Computed values

BaSnAs (P21/m, #11) by r²SCAN+SOC → calculated band gap 0.00 eV
Sc2HfTe4 (Cmmm, #65) by WC → calculated band gap 0.00 eV
Pd4GeSi (P4/mmm) by DFT-PBEsol → calculated band gap 0.00 eV
AgIn3 (P4/mmm) by HSEsol+SOC → calculated band gap 0.00 eV
Mg2Zn3Se3TeS (Cm) by ωB97X → calculated band gap 6.78 eV
Y2Zn2NiPtGe4 (C222) by DFT-PBEsol → calculated band gap 0.00 eV
Na2SrS2 (P-3m1, #164), fixed Na2BaS2 cell by DFT (LDA) → calculated band gap 2.53 eV
KRbLi2Cd2O4 (Cm, #8) by vdW-DF-cx → calculated band gap 1.26 eV
InB4P4Sb (I-4, #82), fixed GaB4P4Sb cell by DFT-HSE06 → calculated band gap 1.66 eV
Cd3Zn2SSe4 (R3m, #160) by HISS → calculated band gap 2.09 eV
Sb4Se4BrCl3 (P3m1, #156) by GW (G0W0 from r²SCAN) → calculated band gap 1.59 eV
MnPd2PtO6 (Cmmm), +0.75% biaxial strain in the (001) plane by DFT-r2SCAN → calculated band gap 0.00 eV